{"formula": "Ir(111)-(2×2) with 0.25 ML of O in fcc sites", "case": "Br atom (bonded to 3 Ir of the surface; Br-surface Ir 2.54 to 2.80 Å) of reacted SiBr4 (split into Br2Si (on Ir and O) and 2 × Br (on Ir)), θ = 0.98 nm⁻²", "xc": "PBEsol ΔSCF on r2SCAN+rVV10 geometries", "remark": "its lab check passed, but had no case like this; other products may be lower", "Br 3d5/2 core-level binding energy relative to EF (calibrated against one experimental peak) [eV]": 68.64}
{"formula": "bare Mo(110)", "case": "Br atom (bonded to Ti, and to 3 Mo of the surface; one of 2 alike) of intact adsorbed TiBr4, coverage 0.89 per nm²", "xc": "PBEsol ΔSCF on r2SCAN+rVV10 geometries", "remark": "its lab check passed, but had no case like this; partly dissociated, with a bond stretched by over 18%; at best metastable, as a reacted form is lower", "Br 3d5/2 core-level binding energy relative to EF (calibrated against one experimental peak) [eV]": 69.95}
{"formula": "surface-hydroxylated bixbyite-structured In2O3(111) bearing 3.4 bridge-bonded OH per nm²", "case": "Br atom (bonded to In of the surface; accepting an H bond from O) of reacted HBr (split into Br (on In) and H (on O)), θ = 0.56 nm⁻²", "xc": "r2SCAN ΔSCF on r2SCAN+rVV10 geometries", "remark": "its lab check passed, but had no case like this; other products may be lower", "Br 3d5/2 BE (vs. E_vac of the adsorbate-free surface, one-point calibration to experiment) [eV]": 73.01}
{"formula": "NH-terminated TiN(111) (1 ML of NH on the sites of the next N layer)", "case": "Br atom (bonded to Hf; accepting an H bond from N; one of 4 alike) of intact adsorbed HfBr4, θ = 1.08 nm⁻²", "xc": "r2SCAN ΔSCF on r2SCAN+rVV10 geometries", "remark": "its lab check passed, but had no case like this; an idealized termination", "Br 3d5/2 core-level binding energy relative to EF (calibrated against one experimental peak) [eV]": 68.22}